Calculated properties

At the r2SCAN with spin–orbit coupling level, electrons as charge carriers in DyOF in R-3m shows a Seebeck coefficient at 300 K (doping 1e+18 per cm³) of -661 μV/K, a Seebeck coefficient at 300 K (doping 1e+19 per cm³) of -463 μV/K, a Seebeck coefficient at 300 K (doping 1e+20 per cm³) of -264 μV/K and a Seebeck coefficient at 300 K (doping 1e+21 per cm³) of -78 μV/K.
At the HSE06 with spin–orbit coupling level, hole transport in CaZn2Sb2 (calcium zinc antimonide) in P-3m1 shows a Seebeck coefficient at 300 K (doping 1e+18 per cm³) of 340 μV/K, a Seebeck coefficient at 300 K (doping 1e+19 per cm³) of 178 μV/K and a Seebeck coefficient at 300 K (doping 1e+20 per cm³) of 53 μV/K.
At the r2SCAN with spin–orbit coupling level, electrons as charge carriers in Rb2Sr(SeO4)2 in R-3m shows a Seebeck coefficient at 300 K (doping 1e+18 per cm³) of -410 μV/K, a Seebeck coefficient at 300 K (doping 1e+19 per cm³) of -219 μV/K and a Seebeck coefficient at 300 K (doping 1e+20 per cm³) of -72 μV/K.
At the HSE06 with spin–orbit coupling level, electrons as charge carriers in BaW2TeO9 in P2_1 shows a Seebeck coefficient at 300 K (doping 1e+18 per cm³) of -717 μV/K, a Seebeck coefficient at 300 K (doping 1e+19 per cm³) of -519 μV/K, a Seebeck coefficient at 300 K (doping 1e+20 per cm³) of -323 μV/K and a Seebeck coefficient at 300 K (doping 1e+21 per cm³) of -140 μV/K.
At the r2SCAN with spin–orbit coupling level, electrons as charge carriers in Zn2SiSe4 in I-42m shows a Seebeck coefficient at 300 K (doping 1e+18 per cm³) of -308 μV/K, a Seebeck coefficient at 300 K (doping 1e+19 per cm³) of -132 μV/K and a Seebeck coefficient at 300 K (doping 1e+20 per cm³) of -36 μV/K.
At the r2SCAN with spin–orbit coupling level, electrons in LaAlWO6 in P312 shows a Seebeck coefficient at 300 K (doping 1e+18 per cm³) of -541 μV/K, a Seebeck coefficient at 300 K (doping 1e+19 per cm³) of -344 μV/K, a Seebeck coefficient at 300 K (doping 1e+20 per cm³) of -162 μV/K and a Seebeck coefficient at 300 K (doping 1e+21 per cm³) of -48 μV/K.
At the r2SCAN with spin–orbit coupling level, electrons in Y2Cl3 in C2/m (remark: The undoped crystal's own electrons and holes change the coefficient by 10 μV/K or more up to 10¹⁸ per cm³ at 600 K and up to 10¹⁹ at 900 K, and the second set's often at heavier doping and lower temperature too. Those values hang on the gap, and on giving electrons and holes the same relaxation time. r2SCAN usually makes a gap too narrow. HSE06 gives these bands a gap of 1.22 eV) shows a Seebeck coefficient at 300 K (doping 1e+18 per cm³) of -616 μV/K, a Seebeck coefficient at 300 K (doping 1e+19 per cm³) of -419 μV/K, a Seebeck coefficient at 300 K (doping 1e+20 per cm³) of -226 μV/K and a Seebeck coefficient at 300 K (doping 1e+21 per cm³) of -82 μV/K.
At the r2SCAN with spin–orbit coupling level, electrons in SrSnO3 in Imma shows a Seebeck coefficient at 300 K (doping 1e+18 per cm³) of -353 μV/K, a Seebeck coefficient at 300 K (doping 1e+19 per cm³) of -168 μV/K and a Seebeck coefficient at 300 K (doping 1e+20 per cm³) of -47 μV/K.